Calculated properties

Crystal	Case	Theory	Remark	Result
α-cristobalite SiO2(101) with 4.9 single silanols per nm²	reaction O-Cu(acac)* + HCOOH → O-Cu(O2CH)* + Hacac (co-reactant's ligand exchange; following O-H* + Cu(acac)2 → O-Cu(acac)* + Hacac; the grafted Cu is bonded to one O of the surface), 1.63 nm² cell	r²SCAN+rVV10	-	ZPE contribution to the surface reaction barrier Ea, referenced to the adsorbed reactant -0.11 eV; zero-point vibrational contribution to the energy of the activated complex, relative to the separated reactants -0.11 eV; zero-point vibrational energy (ZPVE) correction to the adsorption energy of the reactant before it reacts 0.00 eV; zero-point energy correction to the reaction energy from the separated reactants to the separated products -0.01 eV
germanium (100)-(2×1) surface, dimer dangling bonds each saturated by one H	reaction Ge-H* + AlMe2(OiPr) → Ge-Me* + AlHMe(OiPr) (ligand's swap with surface hydrogen), 1.28 nm² cell	r²SCAN+rVV10	-	ZPE contribution to the surface reaction barrier Ea, referenced to the adsorbed reactant 0.01 eV; zero-point vibrational contribution to the energy of the activated complex, relative to the separated reactants 0.03 eV; zero-point vibrational energy (ZPVE) correction to the adsorption energy of the reactant before it reacts 0.01 eV; zero-point energy correction to the reaction energy from the separated reactants to the separated products 0.01 eV
Si(111) with one F on each top Si atom	etch step (*Si)SiF3 + Br(g) → *Si• + SiBrF3(g) (Br• breaking the last Si-Si back bond; once the site has reacted with 2 F2), 1.15 nm² cell	r²SCAN+rVV10	an adsorbed atom starts beneath the surface	zero-point energy contribution to the activation energy from the adsorbed state -0.02 eV